Q: What does r²SCAN give for an H that isn't a hydroxyl's at an O vacancy holding one H (charge 0; with one electron trapped on metals) in In-Ga-Zn oxide (amorphous, 1:1:4 metal atomic ratio) (remark: not checked against measurements; a learned potential made the glass; such forms are almost never the stable ones; most sites may ionize in a larger cell; some sites have a separate and much higher structure than the next lower charge's)?
A: The isotropic ¹H hyperfine coupling (mean over 11 sites) is 77 MHz, the isotropic ¹H hyperfine coupling (lowest of 11 sites) is 6.0 MHz, the isotropic ¹H hyperfine coupling (highest of 11 sites) is 150 MHz, the scatter (1σ) of the isotropic ¹H hyperfine coupling (over 11 sites) is 53 MHz, the isotropic ¹H hyperfine coupling (mean over the 3 sites where it's bonded to 1 In and 1 Zn) is 89 MHz and the isotropic ¹H hyperfine coupling (mean over the 3 sites where it's bonded to 2 Zn) is 85 MHz.

Task: estimate the HSE06 on r2SCAN geometries result for an H atom (neighbours Ga at 1.58 Å (which has 4 O); nearest O at 2.46 and 2.54 Å) at an O vacancy holding one H (charge 0; as H on metal; the missing O was bonded to 3 Ga; nearest metals Ga at 1.8 Å, Ga at 2.1 Å, Ga at 2.1 Å, In at 3.2 Å and Ga at 3.4 Å) in amorphous In-Ga-O with In:Ga = 1:5 (remark: not checked against measurements; a learned potential made the glass; it may ionize in a larger cell; this form is never the stable one in HSE06).
Answer: isotropic ¹H hyperfine coupling 63.1 MHz, principal ¹H hyperfine value (smallest in size) 60.3 MHz, principal ¹H hyperfine value (middle in size) 61.6 MHz and principal ¹H hyperfine value (largest in size) 67.4 MHz

Task: estimate the r²SCAN result for an H atom (neighbours Zn at 1.62 Å (which has 3 O), Zn at 1.68 Å (3 O); nearest O at 2.51 and 2.55 Å) at an O vacancy holding one H (charge 0; as H on metal; the missing O was bonded to 1 Ga and 2 Zn; nearest metals Zn at 1.6 Å, Zn at 2.0 Å, Ga at 2.3 Å, In at 3.1 Å and Ga at 3.4 Å) in amorphous In-Ga-Zn oxide (In:Ga:Zn = 5:1:3) (remark: not checked against measurements; a learned potential made the glass; it may ionize in a larger cell; this form is never the stable one in HSE06).
Answer: isotropic ¹H hyperfine coupling 13.4 MHz, principal ¹H hyperfine value (smallest in size) 12.6 MHz, principal ¹H hyperfine value (middle in size) 12.7 MHz and principal ¹H hyperfine value (largest in size) 15.0 MHz

Q: What does HSE06 on r2SCAN geometries give for an H atom (neighbours Zn at 1.86 Å (which has 3 O), In at 2.02 Å (5 O), In at 2.02 Å (2 O); nearest O at 2.70 and 2.71 Å) at an O vacancy holding one H (charge 0; as H on metal; the missing O was bonded to 2 In and 2 Zn; nearest metals In at 1.6 Å, In at 2.1 Å, Zn at 2.3 Å, Zn at 3.1 Å and Zn at 3.5 Å) in In-Ga-Zn oxide (amorphous, 5:1:6 metal atomic ratio) (remark: not checked against measurements; a learned potential made the glass; it may ionize in a larger cell; this form is never the stable one in HSE06)?
A: The isotropic ¹H hyperfine coupling is 126 MHz, the principal ¹H hyperfine value (smallest in size) is 121 MHz, the principal ¹H hyperfine value (middle in size) is 123 MHz and the principal ¹H hyperfine value (largest in size) is 134 MHz.

Q: What does r²SCAN give for an H atom (neighbours Zn at 1.64 Å (which has 3 O), Zn at 1.84 Å (4 O); nearest O at 2.31 and 2.56 Å) at an O vacancy with one H 3.6 Å away (charge 0; as H on metal; the missing O was bonded to 1 In, 1 Ga and 2 Zn; the metals nearest to the vacant site are In at 2.0 Å, In at 2.0 Å, Zn at 2.1 Å, Ga at 2.6 Å and Zn at 3.3 Å) in In-Ga-Zn oxide (amorphous, 1:1:2 metal atomic ratio) (remark: not checked against measurements; a learned potential made the glass; it may ionize in a larger cell; this form is never the stable one in HSE06)?
A: The isotropic ¹H hyperfine coupling is 15.1 MHz, the principal ¹H hyperfine value (smallest in size) is 14.3 MHz, the principal ¹H hyperfine value (middle in size) is 14.7 MHz and the principal ¹H hyperfine value (largest in size) is 16.4 MHz.

Task: estimate the r²SCAN result for an H that isn't a hydroxyl's at an O vacancy holding one H (charge 0; with one electron trapped on metals) in In-Ga-Zn oxide (amorphous, 2:1:3 metal atomic ratio) (remark: not checked against measurements; a learned potential made the glass; such forms are almost never the stable ones; most sites may ionize in a larger cell; some sites aren't minima in HSE06; some sites have a separate and much higher structure than the next lower charge's).
Answer: isotropic ¹H hyperfine coupling (mean over 10 sites) 52 MHz, isotropic ¹H hyperfine coupling (lowest of 10 sites) 2.0 MHz, isotropic ¹H hyperfine coupling (highest of 10 sites) 131 MHz and scatter (1σ) of the isotropic ¹H hyperfine coupling (over 10 sites) 43 MHz

Q: What does HSE06 on r2SCAN geometries give for an H atom (neighbours In at 1.89 Å (which has 4 O), In at 1.99 Å (5 O); nearest O at 2.59 and 2.83 Å) at an O vacancy holding one H (charge 0; as H on metal; the missing O was bonded to 2 In and 1 Ga; nearest metals Ga at 2.0 Å, In at 2.0 Å, In at 2.1 Å, In at 3.7 Å and Ga at 3.7 Å) in amorphous In-Ga-O with In:Ga = 1:1 (remark: not checked against measurements; a learned potential made the glass; it may ionize in a larger cell; this form is never the stable one in HSE06)?
A: The isotropic ¹H hyperfine coupling is 113 MHz, the principal ¹H hyperfine value (smallest in size) is 109 MHz, the principal ¹H hyperfine value (middle in size) is 110 MHz and the principal ¹H hyperfine value (largest in size) is 121 MHz.

Q: What does r²SCAN give for an H atom (neighbours In at 1.83 Å (which has 4 O), In at 2.13 Å (5 O); nearest O at 2.83 and 2.86 Å) at an O vacancy holding one H (charge 0; as H on metal; the missing O was bonded to 3 In; nearest metals In at 2.0 Å, In at 2.3 Å, Zn at 2.8 Å, In at 2.8 Å and Zn at 3.2 Å) in amorphous In-Zn oxide (In:Zn = 1:1) (remark: not checked against measurements; a learned potential made the glass; it may ionize in a larger cell; this form is never the stable one in HSE06)?
A: The isotropic ¹H hyperfine coupling is 34.6 MHz, the principal ¹H hyperfine value (smallest in size) is 33.1 MHz, the principal ¹H hyperfine value (middle in size) is 33.6 MHz and the principal ¹H hyperfine value (largest in size) is 37.1 MHz.

Q: What does LAK on r2SCAN geometries give for an H that isn't a hydroxyl's at an O vacancy holding one H (charge 0; with one electron trapped on metals) in amorphous In-Ga-Zn oxide (In:Ga:Zn = 1:3:6) (remark: not checked against measurements; a learned potential made the glass; such forms are almost never the stable ones; some sites may ionize in a larger cell)?
A: The isotropic ¹H hyperfine coupling (mean over the 5 sites where it's bonded to 1 In and 1 Zn) is 68 MHz and the isotropic ¹H hyperfine coupling (mean over the 7 sites where it's bonded to 2 Zn) is 62 MHz.

Q: What does HSE06 on r2SCAN geometries give for an H atom (neighbours Ga at 1.68 Å (which has 3 O), Ga at 1.98 Å (3 O); nearest O at 2.64 and 2.79 Å) at an O vacancy holding one H (charge 0; as H on metal; the missing O was bonded to 1 In and 2 Ga; nearest metals Ga at 1.8 Å, Ga at 2.2 Å, In at 2.4 Å, In at 3.2 Å and In at 3.7 Å) in amorphous InGaZnO$_4$ quenched at 3 K/ps (remark: not checked against measurements; a learned potential made the glass; it may ionize in a larger cell; this form is never the stable one in HSE06)?
A: The isotropic ¹H hyperfine coupling is 8.3 MHz, the principal ¹H hyperfine value (smallest in size) is 6.9 MHz, the principal ¹H hyperfine value (middle in size) is 7.2 MHz and the principal ¹H hyperfine value (largest in size) is 10.7 MHz.

Task: estimate the HSE06 on r2SCAN geometries result for an H atom (neighbours Ga at 1.57 Å (which has 3 O), Zn at 1.93 Å (4 O); nearest O at 2.43 and 2.63 Å) at an O vacancy with one H 3.4 Å away (charge 0; as H on metal; the missing O was bonded to 1 Ga and 3 Zn; the metals nearest to the vacant site are Zn at 1.7 Å, Ga at 1.8 Å, Zn at 2.0 Å, In at 3.2 Å and Ga at 3.5 Å) in In-Ga-Zn oxide (amorphous, 3:2:1 metal atomic ratio) (remark: not checked against measurements; a learned potential made the glass; this form is never the stable one in HSE06).
Answer: isotropic ¹H hyperfine coupling 3.7 MHz, principal ¹H hyperfine value (smallest in size) 2.5 MHz, principal ¹H hyperfine value (middle in size) 2.8 MHz and principal ¹H hyperfine value (largest in size) 5.8 MHz

Task: estimate the r²SCAN result for an H atom (neighbours Ga at 1.58 Å (which has 3 O); nearest O at 2.79 and 2.84 Å) at an O vacancy holding one H (charge 0; as H on metal; the missing O was bonded to 3 Ga; nearest metals Ga at 2.2 Å, Ga at 2.3 Å, Ga at 2.4 Å, Ga at 2.7 Å and Zn at 3.0 Å) in amorphous Ga-Zn oxide (Ga:Zn = 2:1) (remark: not checked against measurements; a learned potential made the glass; this form is never the stable one in HSE06).
Answer: isotropic ¹H hyperfine coupling 35.9 MHz, principal ¹H hyperfine value (smallest in size) 32.6 MHz, principal ¹H hyperfine value (middle in size) 34.4 MHz and principal ¹H hyperfine value (largest in size) 40.6 MHz